DFT results

bare (110) face of NiAl, surface Al atom (bonded to 6 Ni and 4 Al, and to I of the adsorbate; 0.1 Å below the adsorbate-free surface's top heavy atom) beside reacted HI (split into I (on Al and Ni) and H (on Ni)), coverage 1.08 per nm² by PBEsol ΔSCF on r2SCAN+rVV10 geometries (remark: its lab check passed, but had no case like this; its calibration, in a metal, may not carry over; other products may be lower) → binding energy Eb of the aluminum 2p3/2 level with respect to the Fermi energy after calibration to one experimental line 73.00 eV
a-Al2O3 (7.2 OH/nm²), surface Al atom (bonded to 5 O, and to O of the adsorbate; 2.0 Å below the adsorbate-free surface's top heavy atom) beside intact adsorbed iPrOH, coverage 0.90 per nm² by HSE06 ΔSCF on r2SCAN+rVV10 geometries (remark: one small patch, and a learned potential made the glass; the surface is metastable, as it has a lower form; its calibration, in a metal, may not carry over) → binding energy Eb of the aluminum 2p3/2 level with respect to the vacuum level of the surface without adsorbates (calibrated to one measured line) 79.87 eV